Computed values

## gaseous TeH(SiMe3), name: hydrido(trimethylsilyl)tellurium
ωB97M-V//ωB97X-D3(BJ) results
remark: the ion is at best metastable
Te 5p share of the extra electron's orbital in the relaxed anion: 46 %
H 1s share of the extra electron's orbital in the relaxed anion: 43 %
share of the extra electron's orbital in the relaxed anion that lies outside the free atoms' occupied shells: 9 %
root-mean-square radius of the extra electron's orbital in the relaxed anion: 2.2 Å

## vacuum-separated HfO₂ (101) slab containing 8 cation planes and constructed from the non-centrosymmetric orthorhombic structure (space group Pca2_1), polar c axis, 1×2 supercell, 1 F⁻ adsorbed on the positive surface and as many O replaced by F on the negative surface per 73 Å² cell
r2SCAN+rVV10 results
remark: not checked against measurements; includes the effect of the field from its faces' net charge
excess stress per face along the cell's 5.01 Å edge (positive if tensile): -1.37 N/m
excess stress per face perpendicular to the cell's 5.01 Å edge (positive if tensile): 3.63 N/m
magnitude of the shear excess stress per face along the cell's 5.01 Å edge: 0.34 N/m

## Al substituting for Cu at the metastable form of the coincidence interface of Al-terminated θ-CuAl2(001) with Ta-terminated WC-type TaN(0001), one antisite atom per 1.08 nm², matched at 3:15 surface cells, rotated by 15°, TaN strained by 0.1% and -3.7%
RPBE results
remark: the same calculation in r2SCAN missed its lab check; an idealized interface, with no sites tried inside the TaN; the clean interface may be only metastable; the fracture surfaces are metastable; a lower, rearranged form on a fracture surface isn't counted; the conductor would break within itself first
Rice-Wang change in the work of separation per antisite atom (negative if embrittling) (antisite atom on the TaN fracture surface): -0.13 eV

## K (single atom) / free-standing pristine hexagonal SiO₂ bilayer
r2SCAN+rVV10 results
remark: this method missed its lab check
binding energy (at its deepest site, against the free atom, positive if bound): 0.60 eV
energy relative to the free atom (at the transition state for passing through): 0.48 eV
energy relative to bulk K (at its deepest site): 0.32 eV
energy relative to bulk K (at the transition state for passing through): 1.40 eV

## reaction TiCpCl3* + SiI3* → TiCpCl2* + SiClI3* on Si-terminated C54-TiSi2(111)
harmonic transition-state theory on r2SCAN+rVV10//rev-vdW-DF2 results
remark: the same calculation in rev-vdW-DF2 missed its lab check on barriers; DFT didn't follow the whole path; further bonds break past the saddle
log10 of the forward rate constant in s⁻¹ (200 °C, per site at unit coverages): 2.6
log10 of the forward rate constant in s⁻¹ (300 °C, per site at unit coverages): 4.2
log10 of the forward rate constant in s⁻¹ (400 °C, per site at unit coverages): 5.3
log10 of the backward rate constant in s⁻¹ (300 °C, per site at unit coverages): 10.2

## bare CoSi2(111), ending in a Si-Co-Si trilayer, etch step HBr(g) → Br (on 1 Co and 1 Si) + H (on 1 Co and 1 Si) (HBr breaking its H-Br bond), 1.10 nm² cell
transition-state theory on rev-vdW-DF2//r2SCAN+rVV10 results
remark: not checked against measurements
log10 of the rate of crossing the barrier in s⁻¹ (from the gas at 1 Torr, per free site, 250 °C): 4.4
log10 of the rate of crossing the barrier in s⁻¹ (from the gas at 1 Torr, per free site, 600 °C): 4.0
log10 of the rate constant of crossing the barrier in s⁻¹ (from the adsorbed state, 25 °C): 11.2
log10 of the rate constant of crossing the barrier in s⁻¹ (from the adsorbed state, 250 °C): 11.6

## the gas-phase reaction AlH2(Me-amd) → AlH + HMe-amd, HMe-amd: N,N'-dimethylacetamidine, Me-amd: N,N'-dimethylacetamidinate
rev-vdW-DF2//PBE0-D3(BJ) results
remark: not checked against measurements
reaction enthalpy at 298 K: 296.6 kJ/mol

## amorphous Ta₂O₅ with 4.7×10¹⁴ OH/cm², reaction O-[C4H12NSi]* + MoO2Cl2 → O-MoOCl2(O[C4H12NSi])* at a full inhibitor layer of bis(dimethylamino)dimethylsilane (bound by SiMe2(NMe2)2 + H* → SiC4H12N* + C2H7N; 3.1 per nm²), 10 Pa gas pressure, 1.27 nm² cell
transition-state theory on rev-vdW-DF2//r2SCAN+rVV10 results
remark: not checked against measurements; one patch of a glass that a learned potential made; the slab has a lower form; with estimated vibrations
log10 of the rate constant of the reaction from the adsorbed state in s⁻¹ (400 °C): -4.1

## scission of the Si-N bond of Si(OH)₃-NHSiF₃ (a Si3N4 model cluster) by HF₂⁻ in aqueous solution, associative pathway, 3 additional explicit waters, etchant concentration 1 mol/L
r2SCAN-D4/SMD//B3LYP-D4 results
remark: this method missed its lab check; a lower path may exist; ωB97M-V's Si-N barriers are far below those from measured etch rates
Gibbs energy barrier at 25 °C (largest rise from the reactants or any minimum reached first): 72.4 kJ/mol
log10 of the Eyring rate per bond in s⁻¹ (25 °C, 1 mol/L of etchant): 0.1

## bare Co(0001), ordered monolayer of the amine C4H11N (R-NH2 → RNH2*, R = butyl), 3.81 molecules per nm², 1 per cell
optB88-vdW on rev-vdW-DF2 geometries results
remark: not checked against measurements; noisy by about 0.05 eV
work function of the uncoated surface: 5.23 eV

## NiSi (Pnma), Ru_Si
r2SCAN + defect scattering theory results
remark: not checked against measurements
residual resistivity in the dilute limit (averaged over directions): 26.6 μΩ cm per at.%
residual resistivity in the dilute limit (along a): 19.5 μΩ cm per at.%
residual resistivity in the dilute limit (along b): 25.9 μΩ cm per at.%
residual resistivity in the dilute limit (along c): 34.3 μΩ cm per at.%

## a-SiO₂ surface at a coverage of 4.1 OH/nm², band of the antisymmetric deformation of CH3 bonded to C (2 modes per cell) at the reacting site after the step O-H* + Si(nPr)Cl3 → O-Si(nPr)Cl2* + HCl, in-plane cell area of 1.5 nm²
r2SCAN+rVV10 results
remark: such values missed their lab check in r2SCAN+rVV10; one small patch, and a learned potential made the glass; the product may have lower forms
harmonic wavenumber (intensity-weighted mean): 1491 cm-1
harmonic wavenumber with D in place of H: 1085 cm-1

## In on Sn's site in free-standing monolayer 1T-SnS2
r2SCAN+rVV10 results
remark: such values missed their lab check
transition level above valence band (+1/-1): 0.50 eV
transition level below conduction band (+1/-1): 1.45 eV
transition level relative to the vacuum level (+1/-1): -6.61 eV

## the second transition state in the aqueous cleavage of the Si-Si bond of SiH2-SiH2 in the ring SiH2(SiH2)5 (a cluster model of amorphous silicon) by water, 3 further explicit waters, in pure water, associative path; at this point: Si-Si breaks
ωB97M-V/SMD//B3LYP-D4 results
Si-Si Wiberg bond order (bond to the leaving group): 0.52
intrinsic atomic orbital charge on the central Si: 0.68 e
intrinsic atomic orbital charge on the leaving Si: -0.12 e

## gaseous SiEt(NMe2)2⁺, singlet, cation of: bis(dimethylamido)(ethyl)silicon
ωB97X-D3(BJ) results
zero-point energy: 6.419 eV

## a-AlF₃, reaction AlCl* + F* + SiCl4(g) → AlCl2* + SiFCl3(g) at a top Al atom (originally bonded to 5 F), surface area of 1.39 nm² per cell
r2SCAN+rVV10 results
remark: not checked against measurements; one site of one small amorphous model
reaction energy of the ligand's uptake: -0.06 eV

## bare (110)-oriented Mo, band of the antisymmetric Mo-N stretch of NH2 bonded to two Mo (one mode per cell) at the reacting site after the step NH3 → NH2* + H* (NH3 dissociates at a bond to H), in-plane cell area of 1.1 nm²
rev-vdW-DF2 results
remark: the product may have lower forms
mean length of the stretching bonds: 2.173 Å

## amorphous In-Zn oxide (In:Zn = 2:1), O atom (neighbours Zn at 1.93 Å (which has 4 O), Zn at 2.03 Å (4 O), Zn at 2.05 Å (4 O), In at 2.22 Å (6 O)), defect-free, quenched sample 1
HSE06 ΔSCF on r2SCAN geometries results
remark: not checked against measurements; a learned potential made the glass
core-level O 1s binding-energy shift (relative to its element's mean in the defect-free film): 0.00 eV

## a Si dangling bond (backed by two Si and one O) near the interface of HfO2 on Si(001), 0.5 Å into the Si from interface 1, the upper (001) face of Si against HfO2
TASK results
remark: one site in one model; the same calculation in HSE06 failed its lab check
effective correlation energy U (charge 0): 0.94 eV

## single gas-phase pair of neutral Zr and Nb atoms, lowest state found, E(AB) − E(A) − E(B)
scalar-relativistic PBE0 results
remark: not checked against measurements
interaction energy (0.7 Å apart): 803.9 eV
interaction energy (0.8 Å apart): 497.3 eV
interaction energy (0.9 Å apart): 307.2 eV
interaction energy (1 Å apart): 189.8 eV
interaction energy (1.1 Å apart): 116.7 eV
interaction energy (1.2 Å apart): 71.43 eV

## diamond cubic Si (Fd-3m), Bi on Si's site, with the pure elements as reservoirs
HSE06 results
remark: not checked against measurements
formation energy with Fermi level in mid gap: 1.37 eV
most stable charge with Fermi level in mid gap: 1 e
formation energy with Fermi level at valence band top (charge +1): 0.80 eV

## 4H-SiC, B_C-B_C, most favourable atomic arrangement for each defect charge
DD-r2SCAN results
remark: not checked against measurements
relaxation volume (charge +1, Fermi level at the valence band top): 8.7 Å³
relaxation volume (charge +1, Fermi level at the conduction band bottom): 9.2 Å³
slope of the formation energy with tensile biaxial strain in the (001) plane (charge +1, Fermi level at the valence band top): -115 meV/%
slope of the formation energy with tensile strain under uniaxial stress along [100] (charge +1, Fermi level at the valence band top, minimum over orientations): -101 meV/%
slope of the formation energy with tensile strain under uniaxial stress along [100] (charge +1, Fermi level at the valence band top, maximum over orientations): 64 meV/%

## XeF₂ on an isolated monolayer of WSe₂, molecular adsorbate, areal density 0.66 nm⁻²
r2SCAN+rVV10 results
deformation energy of the surface: 0.00 eV
deformation energy of the adsorbate: 0.00 eV
interaction energy of the deformed adsorbate and surface: -0.28 eV
nonlocal dispersion term of the adsorption energy: -0.19 eV
zero-point energy change on adsorption: 0.01 eV
highest harmonic wavenumber of the adsorbate: 535 cm-1

## gas-phase reaction AlCl2(Me-amd) → AlCl(Me-amd) + Cl, Me-amd: N,N'-dimethylacetamidinato
a collision-limit estimate on ωB97M(2)//PBE0-D3(BJ) results
remark: not checked against measurements; a structure keeps a stray imaginary mode
log10 of an upper bound on the high-pressure rate constant in s⁻¹ (200 °C): -40.3
log10 of an upper bound on the high-pressure rate constant in s⁻¹ (300 °C): -30.3
log10 of an upper bound on the high-pressure rate constant in s⁻¹ (400 °C): -23.3